{"formula": "Ba2LuSbO6", "sg": "Fm-3m", "case": "neutral Sb-on-Lu antisite, 40-atom cell", "xc": "DFT (r2SCAN)", "mean outward shift of the defect site's first shell of neighbours [Å]": 0.014, "largest shift of a host atom [Å]": 0.014}
{"formula": "Ga3Al3AsSb5", "sg": "P3m1", "case": "neutral Ga-on-Al antisite (site 3 of 3), 36-atom cell", "xc": "DFT (r2SCAN)", "mean outward shift of the defect site's first shell of neighbours [Å]": 0.007, "largest shift of a host atom [Å]": 0.014}
{"formula": "CdSnSe2", "sg": "P-1", "case": "neutral Sn vacancy (site 2 of 2), 24-atom cell", "xc": "DFT (r2SCAN)", "mean outward shift of the defect site's first shell of neighbours [Å]": 0.097, "largest shift of a host atom [Å]": 0.146}
{"formula": "AuBa₂F₂Te₂", "sg": "#115", "case": "neutral fluorine-site vacancy (VF) (site 1 of 2), supercell of 28 atoms", "xc": "DFT (r2SCAN)", "mean outward shift of the defect site's first shell of neighbours [Å]": 0.211, "largest shift of a host atom [Å]": 0.220}
{"formula": "GaIn₆Sb₇", "sg": "#1", "case": "neutral indium-site vacancy (VIn) (site 2 of 6), supercell of 28 atoms", "xc": "DFT (r2SCAN)", "mean outward shift of the defect site's first shell of neighbours [Å]": -0.341, "largest shift of a host atom [Å]": 0.442}
{"formula": "Al₃Mg₂Ni", "sg": "#194", "case": "neutral magnesium-site vacancy (VMg), supercell of 36 atoms", "xc": "DFT (r2SCAN)", "mean outward shift of the defect site's first shell of neighbours [Å]": -0.010, "largest shift of a host atom [Å]": 0.132}
{"formula": "Sr2Au4ZnGe3", "sg": "P-4m2", "case": "neutral Ge vacancy (5-fold site), 30-atom cell", "xc": "DFT (r2SCAN)", "mean outward shift of the defect site's first shell of neighbours [Å]": -0.043, "largest shift of a host atom [Å]": 0.312}
{"formula": "Ag₂BiK₄Sb", "sg": "#38", "case": "neutral potassium-site vacancy (VK) (site 2 of 2), supercell of 32 atoms", "xc": "DFT (r2SCAN)", "mean outward shift of the defect site's first shell of neighbours [Å]": -0.034, "largest shift of a host atom [Å]": 0.649}
{"formula": "Cr₂O₆ScV", "sg": "#146", "case": "neutral antisite scandium on the vanadium sublattice (Sc_V), supercell of 40 atoms", "xc": "DFT (r2SCAN)", "mean outward shift of the defect site's first shell of neighbours [Å]": 0.061, "largest shift of a host atom [Å]": 0.094}
{"formula": "ordered Mg₀.₂₅Cd₀.₇₅S₀.₃₇₅Se₀.₆₂₅", "sg": "#8", "case": "neutral cadmium-site vacancy (VCd) (site 3 of 6), supercell of 32 atoms", "xc": "DFT (r2SCAN)", "mean outward shift of the defect site's first shell of neighbours [Å]": -0.117, "largest shift of a host atom [Å]": 0.286}
{"formula": "FeTi₃", "sg": "#63", "case": "neutral titanium-site vacancy (VTi) (15-fold site), supercell of 24 atoms", "xc": "DFT (r2SCAN)", "remark": "doubtful: the result may have an error that comes from the set-up or the analysis", "mean outward shift of the defect site's first shell of neighbours [Å]": -0.046}
{"formula": "BiInMg₁₄", "sg": "#187", "case": "neutral magnesium-site vacancy (VMg) (next to 1 Bi, 1 In and 10 Mg), supercell of 48 atoms", "xc": "DFT (r2SCAN)", "mean outward shift of the defect site's first shell of neighbours [Å]": -0.040, "largest shift of a host atom [Å]": 0.099}
{"formula": "AlN₇Sc₆", "sg": "#148", "case": "neutral nitrogen-site vacancy (VN) (next to 1 Al and 5 Sc), supercell of 28 atoms", "xc": "DFT (r2SCAN)", "mean outward shift of the defect site's first shell of neighbours [Å]": 0.079, "largest shift of a host atom [Å]": 0.127}
{"formula": "CuPt₆Zr", "sg": "#123", "case": "neutral antisite platinum on the zirconium sublattice (PtZr), supercell of 32 atoms", "xc": "DFT (r2SCAN)", "mean outward shift of the defect site's first shell of neighbours [Å]": -0.012, "largest shift of a host atom [Å]": 0.023}
{"formula": "AgIn₂", "sg": "#225", "case": "neutral indium-site vacancy (VIn), supercell of 24 atoms", "xc": "DFT (r2SCAN)", "mean outward shift of the defect site's first shell of neighbours [Å]": -0.015, "largest shift of a host atom [Å]": 0.035}
{"formula": "Ag₁₂AuSn₃", "sg": "#38", "case": "neutral antisite tin on the silver sublattice (SnAg) (site 6 of 7), supercell of 32 atoms", "xc": "DFT (r2SCAN)", "mean outward shift of the defect site's first shell of neighbours [Å]": 0.047, "largest shift of a host atom [Å]": 0.124}
{"formula": "AgIn₂Sr", "sg": "#63", "case": "neutral antisite silver on the indium sublattice (AgIn), supercell of 32 atoms", "xc": "DFT (r2SCAN)", "mean outward shift of the defect site's first shell of neighbours [Å]": -0.036, "largest shift of a host atom [Å]": 0.079}
{"formula": "Al₃PtY₄", "sg": "#25", "case": "neutral platinum-site vacancy (VPt), supercell of 32 atoms", "xc": "DFT (r2SCAN)", "mean outward shift of the defect site's first shell of neighbours [Å]": 0.074, "largest shift of a host atom [Å]": 0.152}
{"formula": "Ti6Ru7Al16", "sg": "Fm-3m", "case": "neutral Al vacancy (13-fold site), 29-atom cell", "xc": "DFT (r2SCAN)", "mean outward shift of the defect site's first shell of neighbours [Å]": -0.149, "largest shift of a host atom [Å]": 0.793}
{"formula": "ordered In₀.₈Al₀.₂As₀.₈Sb₀.₂", "sg": "#119", "case": "neutral antisite aluminum on the arsenic sublattice (AlAs) (next to 4 In), supercell of 30 atoms", "xc": "DFT (r2SCAN)", "mean outward shift of the defect site's first shell of neighbours [Å]": 0.004, "largest shift of a host atom [Å]": 0.078}
{"formula": "Au₃Ba₂Ga₄Pd", "sg": "#115", "case": "neutral gallium-site vacancy (VGa) (site 2 of 3), supercell of 30 atoms", "xc": "DFT (r2SCAN)", "mean outward shift of the defect site's first shell of neighbours [Å]": 0.095, "largest shift of a host atom [Å]": 0.173}
{"formula": "AlCaCuZn", "sg": "#160", "case": "neutral aluminum-site vacancy (VAl), supercell of 32 atoms", "xc": "DFT (r2SCAN)", "mean outward shift of the defect site's first shell of neighbours [Å]": -0.064, "largest shift of a host atom [Å]": 0.148}
{"formula": "ordered Mg₀.₇₅Zn₀.₂₅O", "sg": "#44", "case": "neutral antisite magnesium on the zinc sublattice (MgZn), supercell of 32 atoms", "xc": "hybrid DFT (HSE06)", "mean outward shift of the defect site's first shell of neighbours [Å]": -0.022, "largest shift of a host atom [Å]": 0.042}
{"formula": "MgCdZn4S6", "sg": "R3", "case": "neutral Cd vacancy, 48-atom cell", "xc": "DFT (r2SCAN)", "mean outward shift of the defect site's first shell of neighbours [Å]": -0.147, "largest shift of a host atom [Å]": 0.163}